Computed values

crystal; system; functional; remark; result
GeO₂/Ge(110) interface with a nearby oxygen vacancy; 0.3 Å deep in the a-GeO₂ layer measured from interface 1, bonded to 2 Ge; r²SCAN; "one site in one model; one charge is only metastable; the carrier is trapped on other atoms nearby; the same calculation in HSE06 missed its lab check"; trap energy E_T − E_V for the 0/-1 transition, referenced to the Ge valence band 2.06 eV
HfO₂/Ge(001) interface with a nearby oxygen vacancy; 0.2 Å into the amorphous HfO2 from interface 2, the lower (001) face of Ge against HfO2, at a site bonded to 2 Ge + 1 Hf; HSE06; "one site in one model; one charge is only metastable; includes a wider rearrangement of the stack; this method missed its lab check"; "trap energy E_T − E_V for the 0/-1 transition, referenced to the Ge valence band 1.55 eV; CTL (0/-1) depth below the Ge CBM -0.89 eV; (0/-1) charge transition level above the VBM of amorphous HfO₂ 3.34 eV; depth of the (0/-1) defect level below the conduction band edge of amorphous HfO₂ 2.22 eV; trap energy E_T − E_V for the 0/-2 transition, referenced to the Ge valence band 1.18 eV; CTL (0/-2) depth below the Ge CBM -0.51 eV"